Computed values

one-shot HSE06 on r2SCAN+rVV10 orbitals and geometries gives a substrate-free ZrO$_{2}$ film with a thickness of 12 cation layers, cut parallel to the (011) plane of the polar Pca21 crystal (polar axis c, with 3 H2O taken up on each face and 1 × (H⁺ taken off on the positive face and H⁺ added on the negative face) per 38 Å² cell) (remark: not checked against measurements; the bare film is only metastable; some molecules are loosely bound and turn easily; sensitive to the arrangement of H) a change in ionization potential relative to the bare film (from the bulk VBM, averaged over both surfaces) of -0.13 eV.